[r2SCAN+rVV10] GeTe(110) [Fm-3m] grown on CuGaS2(110) [I-42d]: work of separation per unit area = 0.434 J/m², closest atomic contact across the interface = 2.44 Å, interface dipole Δ = -0.473 eV
[r2SCAN+rVV10] ZrMo2(110) [Fd-3m] grown on TiC(100) [Fm-3m]: work of separation per unit area = 3.60 J/m², closest atomic contact across the interface = 2.07 Å, Φ(film) − Φ(substrate) = -0.663 eV
[r2SCAN+rVV10] Fm-3m Au(111) on P2/c Lu2WO6(001), fit 4 (remark: this method failed a lab check: work of separation): work of separation per unit area = 0.917 J/m²
[r2SCAN+rVV10] Bi(0001) [R-3m] grown on LaRh(010) [Cmcm]: work of separation per unit area = 1.55 J/m², closest atomic contact across the interface = 2.78 Å, Φ(film) − Φ(substrate) = 1.48 eV
[r2SCAN+rVV10 with HSE06 band edges] HgI2/PtSe2 bilayer: conduction band offset Ec(top layer) − Ec(bottom layer) = 0.220 eV
[r2SCAN+rVV10 with HSE06 band edges] F-43m SiGe(110) on R-3m KLaTe2(10-14): valence band offset Ev(film) − Ev(substrate) = 0.680 eV, conduction band offset Ec(film) − Ec(substrate) = -0.271 eV
[r2SCAN+rVV10] Al(111) [Fm-3m] grown on GaP(111)A [F-43m], coincidence cell 4: closest atomic contact across the interface = 2.29 Å, interface dipole Δ = -0.947 eV
[r2SCAN+rVV10] F-43m GaP(110) on I-42d AgGaS2(110): work of separation per unit area = 0.810 J/m², closest atomic contact across the interface = 2.19 Å, interface dipole Δ = -0.182 eV
[r2SCAN with HSE06 band edges] NiGa/ZnS(001) Schottky junction (remark: this method failed a lab check: a barrier's change between two contacts on one III–V crystal; this method failed a lab check: a barrier's change between two nitrides or other such compounds on Si or Ge): n-SBH = 1.52 eV, p-SBH = 1.84 eV
[r2SCAN+rVV10 with HSE06 band edges] film of Ni3Ge(110) [Pm-3m] on Sr3GeO(100) [Pnma] (remark: this method failed a lab check: a barrier's change between two metals on one substrate): n-SBH = 0.894 eV, p-SBH = -0.237 eV
[r2SCAN+rVV10 with HSE06 band edges] Si3N4(10-10) [P31c] on La2Si2O7(011) [P2_1/c]: valence band offset Ev(film) − Ev(substrate) = 0.865 eV, conduction band offset Ec(film) − Ec(substrate) = 0.0598 eV
[r2SCAN+rVV10 with HSE06 band edges] IrAs3(110) [Im-3] on BaF2(110) [Fm-3m]: valence band offset Ev(film) − Ev(substrate) = 5.95 eV, conduction band offset Ec(film) − Ec(substrate) = -2.16 eV
[r2SCAN+rVV10 with HSE06 band edges] Fm-3m Pt(100) on Pm-3m CsPbCl3(100) (remark: this method failed a lab check: a barrier's change between two metals on one substrate): p-SBH = 0.115 eV
[r2SCAN+rVV10 with HSE06 band edges] InGa3N4(010) [Cm] [wurtzite (11-20)] on Ca3Ti2O7(100) [Cmc2_1]: valence band offset Ev(film) − Ev(substrate) = 2.40 eV, conduction band offset Ec(film) − Ec(substrate) = 0.557 eV
[r2SCAN+rVV10 with HSE06 band edges] Ba3MgNb2O9(0001) [P-3m1] on Cu2O(111) [Pn-3m]: valence band offset Ev(film) − Ev(substrate) = -1.82 eV, conduction band offset Ec(film) − Ec(substrate) = 0.484 eV
[r2SCAN+rVV10 with HSE06 band edges] Mo0.75W0.25Se2/PtSSe bilayer: conduction band offset Ec(top layer) − Ec(bottom layer) = 0.116 eV
[r2SCAN+rVV10 with HSE06 band edges] Ba2ZnSb2(011) [Ibam] on InSe(0001) [R3m], coincidence cell 2: valence band offset Ev(film) − Ev(substrate) = 1.31 eV, conduction band offset Ec(film) − Ec(substrate) = 0.797 eV
[r2SCAN+rVV10 with HSE06 band edges] CuAlS2(110) [I-42d] on NaI(110) [Fm-3m]: valence band offset Ev(film) − Ev(substrate) = 1.14 eV, conduction band offset Ec(film) − Ec(substrate) = -0.193 eV
[r2SCAN+rVV10 with HSE06 band edges] R-3m B6As(01-12) on Pm-3m SrTiO3(110): valence band offset Ev(film) − Ev(substrate) = 1.83 eV, conduction band offset Ec(film) − Ec(substrate) = 1.89 eV
[r2SCAN+rVV10] Ta(100) [Im-3m] grown on SiO2(01-11) [P3_221]: closest atomic contact across the interface = 2.16 Å
[r2SCAN+rVV10] SrNb2O6(010) [P2_1/c] grown on GaP(110) [F-43m]: work of separation per unit area = 0.581 J/m², closest atomic contact across the interface = 1.99 Å, interface dipole Δ = -1.15 eV
[r2SCAN with HSE06 band edges] Al/InP(001) Schottky junction (remark: this method failed a lab check: a barrier's change between two contacts on one III–V crystal; this method failed a lab check: a barrier's change between two nitrides or other such compounds on Si or Ge): n-SBH = 0.230 eV, p-SBH = 1.11 eV [experiment: Al on InP: Schottky barrier for electrons = 0.51 eV (n-type), Schottky barrier for holes = 1.12 eV ((100) face, 300 K, p-type, chemically etched surface, C-V)]
[r2SCAN] tetragonal Ge5La8S (space group I-4): G = 26 GPa, E = 67 GPa
[r2SCAN+rVV10] YScO3(100) [Pnma] grown on BaF2(110) [Fm-3m]: work of separation per unit area = 0.954 J/m², closest atomic contact across the interface = 2.17 Å, interface dipole Δ = 2.02 eV